Simulation summary

According to ωB97M-V//ωB97X-D3(BJ), the process BF2Cl(g) + e⁻ → BF2(g) + Cl⁺(g) + 2e⁻ (remark: not checked against measurements) has a reaction threshold energy from thermochemistry at 0 K of 18.30 eV.
At the ωB97M-V//ωB97X-D3(BJ) level, the gas-phase ion-pair formation e⁻ + Ru(CO)3(NMe3) → Ru(CO)2(NMe3)⁻ + CO⁺ + e⁻ (remark: not checked against measurements) shows a reaction threshold energy from thermochemistry at 0 K of 15.34 eV.